compound, symmetry, case, functional, remark, change in the rigid work of separation per Sc atom (from the pure crystal's) [eV], "peak traction (in rigid separation, estimated at r2SCAN's peak opening) [GPa]", "relative change in the peak traction (from the pure crystal's, estimated at r2SCAN's peak opening) [%]"
Mo, "Im-3m, cubic", "brittle cleavage along a (100) sheet of Sc solutes occupying Mo lattice sites, 2.52 Sc atoms/nm² (1 per 4 primitive surface cells), charge-neutral supercell, cleaved between atomic layers 1.58 Å apart", PBEsol on rescaled r2SCAN geometries, not checked against measurements; may be of another magnetic state, -1.53, 39.1, -7.4